Simulation summary

compound & symmetry & case & theory & remark & result \\
\hline
hexagonal BaZnPb & P6$_3$/mmc, no. 194 & r2SCAN-optimized geometry & hybrid DFT (HSE06) & its Fermi surface is small, so slight doping could change this greatly & mean Fermi velocity 4.42 ×10⁵ m/s \\
monoclinic ZrO2 & P21/c & N on O's site, in its lowest form at each charge & DD-r2SCAN & the supercell may bias an open shell's anisotropy; not checked against measurements & lowest principal value of the elastic dipole (positive if it expands the crystal) (charge +2, Fermi level at the valence band top) 0.1 eV; middle principal value of the elastic dipole (positive if it expands the crystal) (charge +2, Fermi level at the valence band top) 4.3 eV; highest principal value of the elastic dipole (positive if it expands the crystal) (charge +2, Fermi level at the valence band top) 9.6 eV \\
TaBr$_5$* + AlI$_2$* -> TaBr$_4$* + AlBrI$_2$* on Al-terminated Al$_3$Ta (110) & - & - & harmonic transition-state theory on RPBE//rev-vdW-DF2 & close to its periodic image, so may depend on the cell's size & log10 of the forward rate constant in s⁻¹ (200 °C, per site at unit coverages) 9.1; log10 of the forward rate constant in s⁻¹ (300 °C, per site at unit coverages) 9.7; log10 of the forward rate constant in s⁻¹ (400 °C, per site at unit coverages) 10.1; log10 of the backward rate constant in s⁻¹ (300 °C, per site at unit coverages) -2.4 \\
acid–base equilibrium [Fe(C$_3$H$_4$N$_2$)(H$_2$O)$_5$]³⁺ ⇌ H⁺ + [Fe(C$_3$H$_4$N$_2$)(OH)(H$_2$O)$_4$]²⁺ in aqueous medium & - & ligand, in any protonation state: pyrazole & r2SCAN-D4/SMD//B3LYP-D4 with no outer waters and a literature proton hydration energy & the same calculation in ωB97M-V/SMD missed its lab check; the method's mean absolute error on like measurements is 4.0 log units & pKa at 25 °C -7.0 \\
pair of neutral Cd and Ba atoms in vacuum & - & head-on approach along the lowest potential curve found, at the stated c.m. energy & scalar-relativistic LDA & not checked against measurements & distance of closest approach (at 1000 eV) 0.732 Å; distance of closest approach (at 3000 eV) 0.529 Å \\
ZrO$_2$ (polar orthorhombic Pca2₁) doped with Er on 6.25% of the cation sublattice and charge-balanced by vacancies on 1.56% of O sites & - & single-domain (001) epitaxial film at -2% in-plane biaxial strain, single Zr$_{30}$Er$_2$O$_{63}$ SQS, 1 ∥ long axis, 3 ∥ polarization defined relative to the fluorite phase & r2SCAN+rVV10 & not checked against measurements & elastic constant C11 421 GPa; elastic constant C22 380 GPa; elastic constant C33 401 GPa; elastic constant C23 144 GPa; elastic constant C13 138 GPa; elastic constant C12 196 GPa \\
gaseous GeCl2(NH3) & - & name: amminedichlorogermanium & binary-encounter-Bethe (BEB) theory on Hartree-Fock orbitals with an ωB97M-V threshold & not checked against measurements & total electron-impact ionization cross section at 70 eV 13.0 Å²; total electron-impact ionization cross section at 100 eV 12.3 Å²; total electron-impact ionization cross section at 200 eV 9.41 Å²; total electron-impact ionization cross section at 500 eV 5.36 Å²; total electron-impact ionization cross section at 1000 eV 3.20 Å² \\
Cu substituting for Rh at the Σ3 (111)[1$\bar{1}$0] symmetric tilt grain boundary in RhAl with the CsCl structure & - & site of lowest segregation energy, one solute atom per 0.61 nm² & DFT (r2SCAN) & - & shortest Cu-Al distance from the solute 2.52 Å; shortest Cu-Rh distance from the solute 2.60 Å; Voronoi volume of the Cu solute 14.7 Å³ \\
pair of neutral Na and V atoms in vacuum & - & lowest-energy state found, classical scattering from the repulsive branch, as a function of c.m. collision energy & scalar-relativistic PBE0 & not checked against measurements & momentum-transfer cross section (at 100 eV) 2.85 Å²; momentum-transfer cross section (at 300 eV) 1.49 Å²; momentum-transfer cross section (at 1000 eV) 0.689 Å²; momentum-transfer cross section (at 3000 eV) 0.306 Å² \\
transition state in the aqueous oxidation of the Si-Si bond of Si(SiH3)F2-SiH3 (a cluster model of silicon) by Br2 & - & 3 further explicit waters, etchant at 1 mol/L, one-step oxidation; at this point: Si-O forms, Si-Br forms, Si-Si breaks, Br-Br breaks and H transfer & B3LYP-D4/C-PCM & - & Si-Si distance (bond to the leaving group) 2.409 Å; magnitude of the imaginary frequency 75 cm-1; Si-O distance (forming bond) 1.997 Å; angle between the forming bond and the bond to the leaving group 84 degrees \\
monoclinic (P21/c) ZrO2 with Nd on 6.25% of the cation sites and compensating vacancies on 1.56% of the O sites & - & stress-free, one quasi-random Zr30Nd2O63 cell & DFT (PBEsol) & - & mean static permittivity (at fixed strain) 21.0; lowest principal static permittivity (at fixed strain) 17.3; middle principal static permittivity (at fixed strain) 22.0; highest principal static permittivity (at fixed strain) 23.6 \\
the reaction Al(N(CH3)2)Cl* → AlCl* + N(CH3)2* on Al/Ir-terminated IrAl(110) & - & - & harmonic transition-state theory on optB88-vdW//rev-vdW-DF2 & the same calculation in rev-vdW-DF2 missed its lab check on barriers & log10 of the forward rate constant in s⁻¹ (200 °C) 3.1; log10 of the forward rate constant in s⁻¹ (300 °C) 4.8; log10 of the forward rate constant in s⁻¹ (400 °C) 5.9; log10 of the backward rate constant in s⁻¹ (300 °C, per site at unit coverages) 10.1 \\
a-InGaZnO$_4$ & - & Zn atom (bonded to 4 O; 3.71 Å from the defect) at an O vacancy holding one H (charge +1; as H on metal; the missing O was bonded to 2 In and 2 Zn; nearest metals In at 2.0 Å, Zn at 2.2 Å, Zn at 2.2 Å, In at 2.6 Å and Zn at 3.2 Å) & DFT (r2SCAN) & not checked against measurements; a learned potential made the glass; without the cell's charged background, about 0.2 eV higher per unit of positive charge; with the core hole its sign may differ & initial-state Zn 1s binding-energy shift (relative to its element's mean in the defect-free film) -0.15 eV; initial-state Zn 1s binding-energy shift (relative to the same atom without the defect) 0.14 eV \\
the first transition state in the aqueous cleavage of the B-O bond of B(OH)2-OSi(OH)3 (a cluster model of borosilicate glass) by acid hydrolysis with H3O⁺ & - & no further explicit waters, etchant at 1 mol/L, associative path; at this point: B-O forms & ωB97M-V/SMD//B3LYP-D4 & - & B-O Wiberg bond order (bond to the leaving group) 0.67; intrinsic atomic orbital charge on the central B 0.97 e; intrinsic atomic orbital charge on the leaving O -0.69 e; B-O Wiberg bond order (forming bond) 0.28 \\
amorphous In-Ga-Zn oxide (In:Ga:Zn = 10:1:1) & - & O atom (bonded to 3 In and 1 Zn; 3.01 Å from the defect) at an O vacancy (charge 0; the missing O was bonded to 3 In; nearest metals In at 1.5 Å, In at 1.9 Å, In at 2.6 Å, In at 3.0 Å and In at 3.5 Å) & DFT (r2SCAN) & not checked against measurements; a learned potential made the glass; with the core hole its sign may differ & initial-state O 1s binding-energy shift (relative to its element's mean in the defect-free film) 0.33 eV; initial-state O 1s binding-energy shift (relative to the same atom without the defect) 0.23 eV \\
wurtzite AlN & P6$_3$mc, no. 186 & Al-site Sc (ScAl), with 1 × 10²⁰ cm⁻³ of charge-neutral defects & r2SCAN + T-matrix and Boltzmann transport & this method missed its lab check & mean phonon-defect scattering rate from the force-constant change alone (2 THz) 0.28 ns⁻¹; mean phonon-defect scattering rate from the force-constant change alone (3 THz) 1.6 ns⁻¹; mean phonon-defect scattering rate from the force-constant change alone (4 THz) 6.3 ns⁻¹; mean phonon-defect scattering rate from the force-constant change alone (6 THz) 77 ns⁻¹; mean phonon-defect scattering rate from the force-constant change alone (8 THz) 55 ns⁻¹; mean phonon-defect scattering rate from the force-constant change alone (12 THz) 13 ns⁻¹ \\
gas-phase reaction [Sc(SMe)3]2 → 2 Sc(SMe)3 & - & - & ωB97M-V//PBE0-D3(BJ) & not checked against measurements & dissociation enthalpy at 298 K 267.7 kJ/mol; Gibbs energy of reaction at 298 K and 1 bar 193 kJ/mol; Gibbs energy of reaction at 500 K and 1 bar 145 kJ/mol; Gibbs energy of reaction at 700 K and 1 bar 98 kJ/mol \\
antipolar orthorhombic (Pbca) ZrO2 with Al on 6.25% of the cation sites and compensating vacancies on 1.56% of the O sites & - & clamped to the polar phase's (001) plane at +3% biaxial strain, in its own lowest orientation, one quasi-random Zr30Al2O63 cell & r2SCAN+rVV10 & - & mean Bader charge of Al 2.58 e; mean Bader charge of Zr 2.68 e; mean Bader charge of O -1.36 e \\
gaseous MoO2(NH2)2 & - & - & PBE0-D3(BJ) & - & Mo-O distance (centre to ligand) 1.680 Å; Mo-N distance (centre to ligand) 1.934 Å; intrinsic atomic orbital charge on the central Mo 1.72 e; Bader charge on the central Mo 2.60 e \\
missing O atom near the interface of amorphous Al$_2$O$_3$ with amorphous InGaZnO$_4$ & - & 0.2 Å into the amorphous InGaZnO4 from interface 1, total charge +2, reaction: H in the O vacancy + H on a nearby anion → the vacancy + H2 & r2SCAN + harmonic transition-state theory & one path at one site in one model; only H's modes are counted; no tunnelling; not checked against measurements & kinetic isotope effect on the forward rate, hydrogen over deuterium (at 125 °C) 3.5; kinetic isotope effect on the forward rate, hydrogen over deuterium (at 400 °C) 2.3; kinetic isotope effect on the reverse rate, hydrogen over deuterium (at 125 °C) 2.1; kinetic isotope effect on the reverse rate, hydrogen over deuterium (at 400 °C) 2.0 \\
one Sn atom on free-standing monolayer h-BN with a six-atom hole (one ring) & - & where it lands, in a periodic sheet of 66 atoms & r2SCAN+rVV10 & - & highest filled level relative to the vacuum (on the atom's side) -5.09 eV; lowest empty level relative to the vacuum (on the atom's side) -3.60 eV \\
H-transfer step from adsorbed CH$_3$C to the Cu(111) surface, CH$_3$C* → CH$_2$C* + H* & - & - & harmonic transition-state theory on optB88-vdW//rev-vdW-DF2 & the same calculation in rev-vdW-DF2 missed its lab check on barriers & log10 of the forward rate constant in s⁻¹ (200 °C) 0.7; log10 of the forward rate constant in s⁻¹ (300 °C) 2.8; log10 of the forward rate constant in s⁻¹ (400 °C) 4.2; log10 of the backward rate constant in s⁻¹ (300 °C, per site at unit coverages) 4.6 \\
initially bare GaN(10-10), after adsorbing 6.1 F per nm² & - & reaction 1/2 F2(g) → F(surface), 0.99 nm² cell & r2SCAN+rVV10 & not checked against measurements; a rebuilt layer, which a real surface needn't reach & mean reaction energy (from zero up to this coverage) -3.33 eV; mean reaction energy (from 2.0 per nm² up to this coverage) -3.45 eV \\
CoAl & Pm-3m & free-standing 2.96 nm thick (100) film, 21 atomic layers, both faces Al-terminated, 300 K, current along [011] & r2SCAN on rescaled PBEsol geometries & not checked against measurements; a lower magnetic state may have been missed & ballistic conductance per width 16.3 G₀/nm; ballistic conductance per cross-sectional area 0.425 ×10¹⁵ S/m²; ratio to the bulk's ballistic conductance per area 1.12; ratio to the bulk's conductivity (at the same constant relaxation time) 1.12; share of the ballistic conductance in the majority spin channel 71 % \\